First-principles data

| compound | symmetry | theory | remark | energy of formation [eV per atom] |
|---|---|---|---|---|
| In4AlPSb4 | I-4m2, no. 119 | r²SCAN | - | -0.25 |
| IrAl3 | Pm-3n | TM | - | -0.58 |
| Sc3Pd2Ga3Si (scandium palladium gallium silicide) | P-62m, no. 189 | r²SCAN | - | -0.78 |
| intermetallic NiCdGa | Amm2, no. 38 | GGA-PBEsol | - | -0.15 |
| SrBi2O4 | C2/m | rVV10 | - | -1.87 |
| W3Ru5 | P-6m2 | PET-OMAD-S (machine-learned potential) | - | 0.08 |
| AgHgBiF6 (silver mercury bismuth fluoride) | P3, no. 143 | AM05 | doubtful: it includes the strain energy of another functional's geometry | -1.67 |
| Ca2Mg2Au4AlGa | C222, no. 21 | GGA-PBEsol | - | -0.61 |
| intermetallic YLaInSn | F-43m, no. 216 | DFT-LDA | doubtful: it includes the strain energy of another functional's geometry | -0.60 |
| InSn2Te3 (indium tin telluride) | P-3m1, no. 164 | r²SCAN | - | -0.29 |
| C2GeSi5 | Pmm2, no. 25 | rev-vdW-DF2 | - | 0.19 |
| ScAgSi (scandium silver silicide) | P-6m2, no. 187 | optB88-vdW | - | -0.42 |